| crystal | symmetry | functional | result | lab value |
|---|---|---|---|---|
| BaIr$_2$O$_6$ | P-31m, #162 | r2SCAN | ρ 7.55 g cm⁻³; formation energy ΔE$_{cp}$ relative to the most competing phases 21 meV per atom; cohesive energy per atom 5.11 eV/atom | - |
| Cs8ZnIn10 | P4/nnc | r2SCAN | ρ 4.26 g cm⁻³; formation energy ΔE$_{cp}$ relative to the most competing phases -2 meV per atom; cohesive energy per atom 1.90 eV/atom | - |
| BN | Amm2, #38 | r2SCAN | ρ 0.84 g cm⁻³; formation energy ΔE$_{cp}$ relative to the most competing phases 60 meV per atom; cohesive energy per atom 6.81 eV/atom | BN (cubic, F-43m): density 3.48 g/cm³ (theoretical full density), cohesive energy 6.5 eV per atom (corrected for zero-point energy) |
| CsHgSb | Pbca, #61 | r2SCAN | ρ 6.29 g cm⁻³; formation energy ΔE$_{cp}$ relative to the most competing phases 66 meV per atom; cohesive energy per atom 1.65 eV/atom | - |
| KTP-type KGeO(PO$_4$) | - | r2SCAN | ρ 3.69 g cm⁻³; formation energy ΔE$_{cp}$ relative to the most competing phases -24 meV per atom; cohesive energy per atom 5.03 eV/atom | - |
| Sr$_2$IrAl | R3m, #160 | r²SCAN+rVV10 | ρ 5.02 g cm⁻³; formation energy ΔE$_{cp}$ relative to the most competing phases 58 meV per atom; cohesive energy per atom 4.26 eV/atom; DOS(E$_F$) 0.62 per eV per atom | - |
| CuBe$_2$CoO$_4$ | I-4, #82 | r²SCAN+U | ρ 4.80 g cm⁻³; formation energy ΔE$_{cp}$ relative to the most competing phases 111 meV per atom | - |
| PdZrS$_2$ | P3m1, #156 | r²SCAN+rVV10 | ρ 5.64 g cm⁻³; formation energy ΔE$_{cp}$ relative to the most competing phases 90 meV per atom; cohesive energy per atom 5.42 eV/atom | - |
| B2 MgAg | Pm-3m | r2SCAN | ρ 6.09 g cm⁻³; formation energy ΔE$_{cp}$ relative to the most competing phases -29 meV per atom; cohesive energy per atom 2.50 eV/atom; DOS(E$_F$) 0.27 per eV per atom | density 6.07 g/cm³ (beta', single crystal, 200 K) |
| Ba2GaPSe2 | Pnma | r2SCAN | ρ 4.99 g cm⁻³; cohesive energy per atom 4.15 eV/atom | - |
| Ag$_2$Te$_3$ | R-3m, #166 | r²SCAN+rVV10 | ρ 7.82 g cm⁻³; formation energy ΔE$_{cp}$ relative to the most competing phases 59 meV per atom; cohesive energy per atom 2.76 eV/atom; DOS(E$_F$) 0.53 per eV per atom | - |
| MgIn2Te4 | I-4 | r²SCAN+rVV10 | ρ 5.15 g cm⁻³; formation energy ΔE$_{cp}$ relative to the most competing phases -11 meV per atom; cohesive energy per atom 3.05 eV/atom | MgIn2Te4 (β-Cu2HgI4 type, I-42m): density 5.39 g/cm³ |
| MgO | - | r2SCAN | ρ 3.63 g cm⁻³; formation energy ΔE$_{cp}$ relative to the most competing phases -1584 meV per atom; cohesive energy per atom 5.26 eV/atom | density 3.58 g/cm³ (magnesia), cohesive energy 1000 kJ/mol |
| K3Cu2MgF9 | P4/nbm | r2SCAN | ρ 3.74 g cm⁻³; formation energy ΔE$_{cp}$ relative to the most competing phases 5 meV per atom; cohesive energy per atom 4.11 eV/atom | - |
| Tl$_4$BaSe$_7$ | P4/mbm, #127 | r²SCAN+rVV10 | ρ 7.56 g cm⁻³; formation energy ΔE$_{cp}$ relative to the most competing phases 23 meV per atom; cohesive energy per atom 3.19 eV/atom | - |
| Ga$_2$AlN$_3$ | P3m1, #156 | r2SCAN | ρ 5.22 g cm⁻³; formation energy ΔE$_{cp}$ relative to the most competing phases 19 meV per atom; cohesive energy per atom 4.90 eV/atom | - |